Computed values

When the reaction H* + H* → H2(g) (recombinative desorption) at two top atoms that face each other across a trough (Al-H and Sb-H) on otherwise clean AlSb(110) surface (1.61 nm² supercell) is calculated with r2SCAN+rVV10, the Bader charge of the reacting Al atom at the transition state is 1.84 e and the Bader charge of the reacting Sb atom at the transition state is -1.24 e.
When the etch step CHF3(g) → CHF2 (on 2 Zr) + F (on 1 Zr) (CHF3 breaking its C-F bond) on adsorbate-free ZrN(100) (1.36 nm² supercell) is calculated with RPBE//r2SCAN+rVV10 (remark: not checked against measurements; its electronic state is in doubt), the activation barrier (from the adsorbed state) is 0.64 eV, the transition-state energy (relative to the separated reactants) is 0.81 eV, the reverse barrier is 3.18 eV and the overall barrier (largest rise from any state to a later one) is 0.81 eV.
We ran r2SCAN+rVV10 on a wurtzite GaN(0001) film sandwiched between V-terminated VN(111) electrodes under short-circuit conditions (8 cation layers thick, rock-salt VN strained to match the film, single domain) (remark: not checked against measurements; an interface reacted; carriers spilled into the film in r2SCAN+rVV10, so barriers and fields reflect a pinned band edge, not the interface) and found that its out-of-plane polarization in the film's middle as a share of the bulk's is 104 %.
We ran RPBE on a single Ni adatom on bare TaC(100) (remark: the same calculation in r2SCAN+rVV10 missed its lab check on barriers) and found that its hopping diffusion barrier in the easiest direction is 0.305 eV.